DFT results

DFT (r2SCAN) run on dinickel boride (Ni2B) in #64, (210) surface, ISPIN = 1 finished: work function = 4.97 eV
r2SCAN+rVV10 run on Nb3Si5As in C2, (100) surface finished: work function = 4.27 eV
DFT (r2SCAN) run on Zr2Pb in P63/mmc, (11-20) surface finished: work function = 3.99 eV
DFT (r2SCAN) run on Ti3Ru6AlSi2 in #12, (101) surface finished: work function = 4.45 eV